First-principles data

| Compound | System | Functional | Remark | Result |
|---|---|---|---|---|
| rearranged form of amorphous Si3N4 with F and NH | one impact of a neutral 15 eV Ar atom, incident along the normal, aimed at a point 0.1 Å from the middle of the widest gap between the top atoms, on a line that passes 0.24 Å from H 1.7 Å below the top and 0.37 Å from N 2.5 Å below the top, slab at 0 K | r2SCAN molecular dynamics | the total energy wasn't well conserved; one trajectory, not a mean; a learned potential made the glass | highest recoil energy among the slab's silicon atoms 0.95 eV; highest recoil energy among the slab's nitrogen atoms 4.29 eV; highest recoil energy among the slab's fluorine atoms 0.57 eV; highest recoil energy among the slab's hydrogen atoms 2.01 eV |
| a-In–Ga–Zn–O with cation ratio In:Ga:Zn = 1:2:1 | O atom (bonded to 3 Ga and 1 Zn; 2.93 Å from the defect) at an O vacancy holding one H (charge +1; as H on metal; the missing O was bonded to 1 In and 2 Ga; nearest metals Ga at 1.8 Å, In at 2.3 Å, Zn at 2.8 Å, Zn at 2.8 Å and Zn at 3.1 Å) | DFT (r2SCAN) | not checked against measurements; a learned potential made the glass; without the cell's charged background, about 0.2 eV higher per unit of positive charge; with the core hole its sign may differ | O 1s XPS binding energy shift (initial-state approximation) referenced to the mean of all O sites in the defect-free film 0.11 eV; initial-state O 1s core-level binding energy shift relative to the same atom in the defect-free structure -0.07 eV |